Calculated properties

one Ni atom on a free-standing octahedral (1T) HfSe₂ monolayer missing one Se atom from its upper face by RPBE on r²SCAN+rVV10 geometries (remark: the same calculation in r2SCAN+rVV10 missed its lab check) -> binding energy (at its deepest site, against the free atom, positive if bound) 3.95 eV, energy relative to the free atom (at the transition state for passing through) -2.63 eV, energy relative to an adatom on the pristine sheet (at its deepest site) -0.46 eV, energy relative to an adatom on the pristine sheet (at the transition state for passing through) 0.87 eV
gaseous Cu(NEt2)⁺, doublet, cation of: (diethylamido)copper by ωB97X-D3(BJ) -> Cu-N distance 1.894 Å
wurtzite Al₀.₅₀₀Ga₀.₅₀₀N, 180° domain wall, (10-10) wall plane, IDB*-type inversion domain wall (zigzag), one random occupation of a 216-site cell by HSE06 on r²SCAN+rVV10 geometries (remark: not checked against measurements) -> wall energy 291 mJ/m², mean barrier for the wall to move one step, held flat 553 mJ/m²
F_i in amorphous InGaZnO₄ with a low mass density of 5.24 g/cm³, fluoride site in the -1 state, F–cation distances 2.01 Å (Zn) and 2.16 Å (In), EF at the CB edge, ref. ½F₂ by HSE (remark: a learned potential made the glass; not checked against measurements; one site in one model) -> formation energy (charge -1) -3.65 eV